harmonic transition-state theory on optB88-vdW//rev-vdW-DF2 gives the ALD surface step HF* + O* → OH* + F* on Mo(110) with 6.2 nm⁻² of preadsorbed O (slab area 1.12 × 10⁻¹⁴ cm² per cell) (remark: the same calculation in rev-vdW-DF2 missed its lab check on clean surfaces' barriers) a log10 of the forward rate coefficient in s⁻¹ per surface site at 200 °C, for unit coverages of the reactants of 12.7, a log10 of the forward rate coefficient in s⁻¹ per surface site at 300 °C, for unit coverages of the reactants of 12.8, a log10 of the forward rate coefficient in s⁻¹ per surface site at 400 °C, for unit coverages of the reactants of 12.8 and a log₁₀(k_−1/s⁻¹), reverse step, per site with θ = 1 for each reacting adsorbate, T = 300 °C of 7.3.
harmonic transition-state theory on RPBE//rev-vdW-DF2 predicts that NH3(ads) → NH2(ads) + H(ads) on Ru(10-15) at a C2H5 precoverage of 5.9 nm⁻² (slab area 1.35 × 10⁻¹⁴ cm² per cell) (remark: the layer has a lower arrangement that the search missed; the layer rearranges into a higher form than its reference, and a lower one may exist; the search may have missed a lower arrangement of the layer; the reactant is unbound in this method, so this means little) has a log₁₀ of the forward rate constant kf (s⁻¹) at 200 °C of 3.8, a log₁₀ of the forward rate constant kf (s⁻¹) at 300 °C of 5.3 and a log₁₀ of the forward rate constant kf (s⁻¹) at 400 °C of 6.5.
harmonic transition-state theory on optB88-vdW//rev-vdW-DF2 predicts that PO_ads → O_ads + P_ads on the (111) surface of iridium (remark: the same calculation in rev-vdW-DF2 missed its lab check on barriers) has a log₁₀ of the forward rate constant kf (s⁻¹) at 200 °C of -2.7, a log₁₀ of the forward rate constant kf (s⁻¹) at 300 °C of 0.0, a log₁₀ of the forward rate constant kf (s⁻¹) at 400 °C of 1.9 and a log₁₀(k_−1/s⁻¹), reverse step, per site with θ = 1 for each reacting adsorbate, T = 300 °C of 3.0.
harmonic transition-state theory on RPBE//rev-vdW-DF2 predicts that the reaction SiF* → F* + Si* on Rh(111) has a log₁₀ of the forward rate constant kf (s⁻¹) at 200 °C of -8.9, a log₁₀ of the forward rate constant kf (s⁻¹) at 300 °C of -5.1, a log₁₀ of the forward rate constant kf (s⁻¹) at 400 °C of -2.4 and a log₁₀(k_−1/s⁻¹), reverse step, per site with θ = 1 for each reacting adsorbate, T = 300 °C of 11.9.